First-principles data

ZnSe (zinc(II) selenide); DFT (PBEsol); frequency of the highest optical mode at Γ in the computed cell 213.6 cm-1
BaCa2Zn3O3S3 (space group #146); hybrid DFT (HSE06); frequency of the highest optical mode at Γ in the computed cell 534.2 cm-1; E_mix (ref. BaZnOS and CaZnOS, both P3m1) -3.441 meV/atom
Ba2AlGa3Te8 (space group P-42m); hybrid DFT (HSE06); frequency of the highest optical mode at Γ in the computed cell 327.5 cm-1; E_mix (ref. BaAl2Te4 and BaGa2Te4, both P4/nbm) 0.372 meV/atom
B1 indium(III) nitride; DFT (PBEsol); frequency of the highest optical mode at Γ in the computed cell 478.7 cm-1; ν_VRH 0.256; speed of sound (longitudinal, polycrystalline) 6.109 km s⁻¹; transverse wave speed cT in a polycrystalline solid 3.501 km s⁻¹; Debye temperature from elastic wave velocities 497.9 K; vs experimental value: InN (P63mc): Debye temperature = 660 K (298 K)
NbMoV2C2 (space group #99); SevenNet-0 (machine-learned potential); frequency of the highest optical mode at Γ in the computed cell 685.9 cm-1
ZnGa2SiAsP3 (space group #8); DFT (r2SCAN); frequency of the highest optical mode at Γ in the computed cell 469.4 cm-1; E_mix (ref. ZnGa2SiAs4 and ZnGa2SiP4, both I-42m) 4.131 meV/atom
NaMnSb (space group #129), uniaxially strained by -1% along [100]; MACE-MPA-0 (machine-learned potential); frequency of the highest optical mode at Γ in the computed cell 181.2 cm-1; energy difference ΔE with respect to the unstrained lattice 0.310 meV/atom; stress along the uniaxial loading direction (positive for tension) -0.372 GPa
CsNbF3 (space group #221); GAM (remark: doubtful: the cells may be in different spin or electronic states, so their differences needn't come from the stated change); frequency of the highest optical mode at Γ in the computed cell 356.4 cm-1